* Sc₄InAl (P6̄m2, no. 187), shear strain of +1.5% between the [0001] and [11̄00] directions: PET-MAD-S 1.6 (machine-learned potential) lowest optical phonon at the zone centre (negative if imaginary) 76.35 cm⁻¹
* SrPdCu₄ (F4̄3m, no. 216): SevenNet-0 (machine-learned potential) lowest optical phonon at the zone centre (negative if imaginary) 75.69 cm⁻¹
* La₂Ni₂GeSi (P6̄m2, no. 187): DFT (LDA) lowest optical phonon at the zone centre (negative if imaginary) 77.87 cm⁻¹
* NiCu₂In₄ (R3̄m, no. 166), biaxially strained by +3% in the (0001) plane: hybrid DFT (HSE06) lowest optical phonon at the zone centre (negative if imaginary) 61.97 cm⁻¹
* GaAlN2 (R3m), +1% biaxial strain in the (0001) plane: DFT-PBEsol lowest optical phonon at the zone centre (negative if imaginary) 176.9 cm⁻¹, mean lattice thermal conductivity at 300 K 129.4 W/(m K), lattice thermal conductivity across the c axis at 300 K 145.4 W/(m K), lattice thermal conductivity along the c axis at 300 K 97.30 W/(m K), mean lattice thermal conductivity at 300 K with a single isotope of each element 138.4 W/(m K)
* Ba5Se4Te (I4/m): DFT (r2SCAN) lowest optical phonon at the zone centre (negative if imaginary) 55.20 cm⁻¹, mean lattice thermal conductivity at 300 K 4.005 W/(m K), lattice thermal conductivity across the c axis at 300 K 3.981 W/(m K), lattice thermal conductivity along the c axis at 300 K 4.053 W/(m K), mean lattice thermal conductivity at 300 K with a single isotope of each element 4.056 W/(m K)
* Fe₃CuNi₂Ge₂ (Fmmm, no. 69): DFT (r2SCAN) (remark: doubtful) lowest optical phonon at the zone centre (negative if imaginary) 85.07 cm⁻¹
* CaHfIr2Al (I-4m2): hybrid DFT (HSE06) lowest optical phonon at the zone centre (negative if imaginary) 106.1 cm⁻¹
* Y₂CuAgSn (Amm2, no. 38), under 4 GPa pressure: DFT-PBEsol lowest optical phonon at the zone centre (negative if imaginary) 80.39 cm⁻¹
* Pb₂GeSi₅ (P3m1, no. 156): PET-OMat-S (machine-learned potential) (remark: metallic, and in good metals electrons carry most of the heat; the lattice part leaves out scattering by electrons, so may be too high) lowest optical phonon at the zone centre (negative if imaginary) 29.30 cm⁻¹, mean lattice thermal conductivity at 300 K 11.81 W/(m K), lattice thermal conductivity across the c axis at 300 K 14.81 W/(m K), lattice thermal conductivity along the c axis at 300 K 5.812 W/(m K), mean lattice thermal conductivity at 300 K with a single isotope of each element 12.42 W/(m K)
* La2AlTe (Cmcm): DFT-PBEsol lowest optical phonon at the zone centre (negative if imaginary) 35.38 cm⁻¹
* Pd2B (Pnnm): DFT (r2SCAN) lowest optical phonon at the zone centre (negative if imaginary) 94.43 cm⁻¹
* Pd3In (Pm-3m): optB86b-vdW lowest optical phonon at the zone centre (negative if imaginary) 121.6 cm⁻¹
* Li₂InGaO₄ (I4̄, no. 82), under 3 GPa pressure: hybrid DFT (HSE06) lowest optical phonon at the zone centre (negative if imaginary) 160.2 cm⁻¹
* CoCu₅ (P4/mmm, no. 123), cell parameters taken from CoPt₅: hybrid DFT (HSE06) (remark: doubtful: the run may have ended in a false, metastable or unconverged electronic or spin state) lowest optical phonon at the zone centre (negative if imaginary) -71.13 cm⁻¹
* LaCu₄In (F4̄3m, no. 216): DFT-PBEsol lowest optical phonon at the zone centre (negative if imaginary) 103.9 cm⁻¹
* CaIn₂O₄ (calcium indium oxide) (Cmcm, no. 63), biaxially strained by +0.5% in the (100) plane: DFT-PBEsol lowest optical phonon at the zone centre (negative if imaginary) 51.45 cm⁻¹
* BaB₂GeO₆ (R3̄, no. 148): r2SCAN+D3(BJ) lowest optical phonon at the zone centre (negative if imaginary) 108.2 cm⁻¹, mean electronic relative permittivity 3.102, long-wavelength refractive index (mean over directions) 1.761, birefringence (extraordinary less ordinary index) -0.092
* Sr₂CAs₂ClBr (Cm, no. 8): SevenNet-0+D3(BJ) (machine-learned potential) (remark: doubtful: it relaxed to a cell whose proportions differ from the given one's by over 8%) lowest optical phonon at the zone centre (negative if imaginary) 50.30 cm⁻¹
* Na2TlNbO4 (I-42m), -3% biaxial strain in the (001) plane: AM05 lowest optical phonon at the zone centre (negative if imaginary) 52.79 cm⁻¹, mean electronic relative permittivity 3.711, long-wavelength refractive index (mean over directions) 1.927, birefringence (extraordinary less ordinary index) -0.145
* BaZnAgGe2 (I-4m2): DFT-PBEsol lowest optical phonon at the zone centre (negative if imaginary) 43.83 cm⁻¹, resistivity from phonons at 300 K (in the basal plane) 25.10 μΩ cm, resistivity from phonons at 300 K (along c) 26.09 μΩ cm, electron-phonon coupling constant λ 0.493, electrons' mean free path at 300 K 8.146 nm
* Ta₂CoRu₅ (I4/mmm, no. 139): DFT-PBEsol lowest optical phonon at the zone centre (negative if imaginary) 66.78 cm⁻¹
* Sr2YLuAg2Se6 (Cm): DFT-PBEsol lowest optical phonon at the zone centre (negative if imaginary) 16.56 cm⁻¹
* Ca₄Cl₃FAt₄ (I4̄2m, no. 121): r2SCAN+D3(BJ) lowest optical phonon at the zone centre (negative if imaginary) -57.15 cm⁻¹